compound; symmetry; system; functional; calculated band gap [eV]
PbMgSSe; R3m; -; PBEsol; 0.74
Mo₂W(010); C2/m; 6.6 Å film; vdW-DF2; 0.00